| compound | symmetry | case | theory | remark | result |
|---|---|---|---|---|---|
| CaRuP | P4/nmm | - | DFT (r2SCAN) | doubtful: the cell's symmetry or starting geometry may have kept it from a lower structure | V/N 18.5 Å^3/atom |
| AlIn4PN4 | Imm2, #44 | - | hybrid DFT (HSE06) | - | theoretical energy band gap 0.15 eV |
| In2Al2PAsSb2 | Cm, #8 | [100] axis strained uniaxially by -1% | hybrid DFT (HSE06) | - | theoretical minimum vertical band gap 0.445 eV; E(ε) − E(0) 0.882 meV/atom; uniaxial stress (+ tensile, − compressive) -1.008 GPa |
| PdNO2F6 | Cmmm, #65 | at a pressure of 1.5 GPa | rVV10 | - | density of states N(E) averaged over approximately EF ± 0.2 eV 0.620 states/eV per atom; spin polarization near the Fermi level -62.04 %; highest spin moment of any atom 0.348 μ_B |
| I8BrCl3 | P1, #1 | - | r2SCAN+D4 | - | theoretical energy band gap 1.65 eV |
| ZnSc2C | P6_3/mmc, #194 | - | DFT-PBEsol | - | compression modulus 78 GPa |
| ordered Ta1.5Nb0.5Ni | Fmm2, #42 | - | PET-OMat-S (machine-learned potential) | - | E_f -0.22 eV per atom |
| Y3LaSb2Se2 | Pm, #6 | (100)-plane biaxial strain: -1.5% | DFT (r2SCAN) | - | maximum first-shell bond length around antimony 3.135 Å; strain perpendicular to the (100) plane 1.527 % |